DFT results

- zincite (zinc(II) oxide), P at an interstitial site: DFT-HSE06 (remark: a lower state may be missing; a less sure level; may be too deep; an unsure finite-size correction; the host's gap may be too narrow; the guest may have taken a host atom's site; this method missed its lab check) transition level (5+/4+) above Ev 1.75 eV, transition level (5+/4+) below Ec 0.79 eV
- yttrium–cerium co-doped tetragonal Hf₀.₅Zr₀.₅O₂ (P42/nmc), on 12.5% and 6.25% of cation sites respectively, with 3.12% of O sites vacant as compensation, zero external stress, random alloy modelled by one Hf₁₃Zr₁₃Y₄Ce₂O₆₂ SQS: HSE06 on r2SCAN+rVV10 geometries (remark: the same calculation in r2SCAN+rVV10 missed its lab check; the polar phase is strongly distorted; a more distorted form of the stress-free polar phase is lower; the tetragonal cell is distorted, and is tetragonal only on average; nearer to cubic than to tetragonal) energy relative to the polar orthorhombic Pca2_1 phase -31.4 meV per formula unit
- unsupported 8-cation-layer (011) slab cleaved from ferroelectric o-Hf₀.₅Zr₀.₅O₂ (Pca21), polar axis c, Hf and Zr in alternate planes, at +3% biaxial strain, bare, faces named by its polarization as cut: PBEsol on r2SCAN+rVV10 geometries (remark: not checked against measurements) E_bulk(parent crystal, same strain) − E_bulk(monoclinic P21/c, unstrained) 122.3 meV per cation
- a free-standing (100) film of 6 cation layers cut from body-centred tetragonal (P42/mnm) GaN, indexed on a 5.5 × 5.5 × 3.2 Å cell, bare: r2SCAN+rVV10 (remark: not checked against measurements) bond length averaged over cation layer 1 as counted from each of the two surfaces 1.896 angstrom, bond length averaged over cation layer 2 as counted from each of the two surfaces 1.941 angstrom, bond length averaged over cation layer 3 as counted from each of the two surfaces 1.944 angstrom
- In-Ga-O in the amorphous phase (In:Ga at. ratio 1:1), H atom (neighbours Ga at 1.58 Å (which has 3 O), In at 2.29 Å (5 O); nearest O at 2.75 and 2.84 Å) at an O vacancy holding one H (charge 0; as H on metal; the missing O was bonded to 2 In and 1 Ga; nearest metals Ga at 1.8 Å, In at 2.3 Å, In at 2.6 Å, In at 3.7 Å and In at 3.7 Å): LAK on r2SCAN geometries (remark: not checked against measurements; a learned potential made the glass; it may ionize in a larger cell; this form is never the stable one in HSE06) ¹H isotropic hyperfine coupling constant 15.7 MHz, principal hyperfine parameter Aii of ¹H (smallest in magnitude) 11.1 MHz, ¹H A-tensor principal value (middle by absolute value) 11.3 MHz, ¹H HFCC (largest-magnitude principal component) 24.8 MHz
- hydroxyl-covered monoclinic ZrO₂(-111) with a bridging OH density of 4.5 × 10¹⁴ cm⁻², C atom (in C2F3O2; bonded to 3 F and C) of reacted CF3COOH (split into C2F3O2 (on Zr) and H (on O)), surface coverage 0.75 nm⁻²: r2SCAN ΔSCF on r2SCAN+rVV10 geometries (remark: its lab check passed, but had no case like this; other products may be lower; less sure, as electrons probably drifted into a level that the hole pulls down) C 1s XPS binding energy referred to the vacuum level of the surface before adsorption and calibrated to a single measured peak 297.49 eV
- MoSi₂ (C11b), (115)[1-10] symmetric tilt grain boundary: DFT-r2SCAN (remark: not checked against measurements) interfacial work of separation 3.26 J m-2
- (Sr, W) co-doped monoclinic ZrO₂ (P21/c) with 3.12% Sr and 3.12% W on the cation sites, zero external stress, random alloy modelled by one Zr₃₀SrWO₆₄ SQS: r2SCAN+rVV10 mean Born charge of strontium 2.62 e, mean Born charge of zirconium 5.32 e, mean Born charge of tungsten 6.83 e, mean Born charge of oxygen -2.64 e